Calculated properties

r2SCAN+rVV10 on r2SCAN geometries run on cubic BeSe in F-43m, cleavage along the (110) plane, separated between two adjacent mixed Be–Se layers, originally 1.83 Å apart (remark: not checked against measurements) finished: relaxed W_sep (1×1 cell, total for the two surfaces) = 1.417 J/m², unrelaxed cleavage energy (total for both faces) = 2.40 J/m², maximum traction under rigid separation (estimated at the r2SCAN peak-traction opening) = 16.1 GPa
rev-vdW-DF2 on rescaled r2SCAN+rVV10 geometries run on trigonal ZrS2 in P-3m1, cleavage along the (10-10) plane, 1T, stepped cut, 3.68 × 11.71 Å cell (remark: not checked against measurements) finished: relaxed work of separation (both faces together, for the lowest structure found in r2SCAN+rVV10) = 1.279 J/m²
PBEsol on rescaled r2SCAN geometries run on cubic Ir in Fm-3m, cleavage along a (111) plane doped with Mg at Ir sites, magnesium sheet concentration 3.91/nm², equivalent to 1 in every 4 primitive planar cells, neutral supercell, split at an interlayer distance of 2.22 Å (remark: not checked against measurements) finished: energy per unit cross-sectional area to cleave into two relaxed surfaces = 5.06 J/m²
HSE06 on r2SCAN geometries run on cubic LiF in Fm-3m, cleavage along the (111) plane, interlayer spacing 1.15 Å at the cut, Li termination on one face and F on the other (remark: not checked against measurements; a lower structure may be missing; may depend on the slab's thickness) finished: relaxed W_sep (1×1 cell, total for the two surfaces) = 9.85 J/m²
r2SCAN+rVV10 on r2SCAN geometries run on cubic Mo in Im-3m, decohesion at a (100) layer of interstitial hydrogen atoms, hydrogen sheet concentration 2.52/nm², equivalent to 1 in every 4 primitive planar cells, neutral supercell, split at an interlayer distance of 1.58 Å (remark: not checked against measurements; r2SCAN probably overstates the clean faces' magnetism) finished: energy per unit cross-sectional area to cleave into two relaxed surfaces = 6.91 J/m²
RPBE on rescaled r2SCAN geometries run on orthorhombic Cu3Sn in Pmmn, cleavage along the (011) plane, β-Cu3Ti-type (D0a, oP8), b shortest and a longest, cut between layers 0.61 Å apart, Cu on top of both surfaces (remark: not checked against measurements) finished: relaxed W_sep (1×1 cell, total for the two surfaces) = 1.653 J/m², unrelaxed cleavage energy (total for both faces) = 1.973 J/m², maximum traction under rigid separation (estimated at the r2SCAN peak-traction opening) = 13.0 GPa
PBEsol on rescaled r2SCAN geometries run on cubic Au in Fm-3m, cleavage along the (110) plane, fracture between adjacent planes of atoms initially 1.46 Å apart (remark: not checked against measurements) finished: relaxed W_sep (1×1 cell, total for the two surfaces) = 2.47 J/m², unrelaxed cleavage energy (total for both faces) = 2.61 J/m², maximum traction under rigid separation (estimated at the r2SCAN peak-traction opening) = 16.4 GPa
r2SCAN+rVV10 on r2SCAN geometries run on rhombohedral LiNbO3 in R3c, cleavage along the (10-10) plane, LiNbO3 prototype, cleavage between planes spaced 1.13 Å, both surfaces ending in O (remark: not checked against measurements; a lower magnetic state may have been missed; a lower structure may be missing; may depend on the slab's thickness) finished: relaxed W_sep (1×1 cell, total for the two surfaces) = 2.81 J/m²
r2SCAN+rVV10 on r2SCAN geometries run on cubic CoSi in P2_13, cleavage along the (100) plane, B20 structure, interplanar spacing at the cut 1.28 Å, mixed Co/Si termination on each face (remark: not checked against measurements; r2SCAN probably overstates the clean faces' magnetism) finished: relaxed W_sep (1×1 cell, total for the two surfaces) = 4.69 J/m², unrelaxed cleavage energy (total for both faces) = 4.97 J/m², maximum traction under rigid separation (estimated at the r2SCAN peak-traction opening) = 36.6 GPa
PBEsol on rescaled r2SCAN geometries run on tetragonal SiO2 in P4_12_12, cleavage along the (101) plane, α-cristobalite structure, cut between atomic planes 0.43 Å apart, with O outermost on both sides (remark: not checked against measurements; may depend on the slab's thickness; the slab may have begun to change phase, so it may depend on the thickness; the clean faces are a reconstruction, which may need heat to form) finished: relaxed W_sep (1×1 cell, total for the two surfaces) = 1.558 J/m²
PBEsol on rescaled r2SCAN geometries run on cubic TiC in Fm-3m, cleavage along the (210) plane, stepped fracture surface, lateral cell size 4.33 Å by 9.68 Å (remark: not checked against measurements; may depend on the slab's thickness) finished: ideal work of separation to form two relaxed surfaces in the most favorable configuration found with r2SCAN = 5.58 J/m²
r2SCAN+rVV10 on r2SCAN geometries run on cubic BAs in F-43m, cleavage along the (111) plane, interlayer spacing 2.07 Å at the cut, B termination on one face and As on the other (remark: not checked against measurements; may depend on the slab's thickness) finished: relaxed W_sep (1×1 cell, total for the two surfaces) = 4.41 J/m², unrelaxed cleavage energy (total for both faces) = 4.84 J/m²